Simulation summary

## ordered CdS0.2Te0.8 (space group R3m), keeping the Hg5STe4 lattice
r2SCAN meta-GGA results
mean nearest-neighbour (NN) spacing: 2.758 Å
average Cd-site bond length (4 nearest neighbors): 2.796 Å

## alpha-Pt2Si, +1.8% shear, axes [110] and [001]
r2SCAN meta-GGA results
mean nearest-neighbour (NN) spacing: 2.459 Å
minimum distance from Pt to its nearest neighbors: 2.459 Å
maximum distance from Pt to its first-shell neighbors: 2.983 Å

## PdCu (space group C2/m), keeping the PdAu lattice
r2SCAN meta-GGA results
mean nearest-neighbour (NN) spacing: 2.762 Å
average Cu-site bond length (12 nearest neighbors): 2.834 Å

## WMoTaC3 (space group P-6), on the lattice of WMoCrC3
r2SCAN meta-GGA results
mean nearest-neighbour (NN) spacing: 2.140 Å
average Ta-site bond length (6 nearest neighbors): 2.174 Å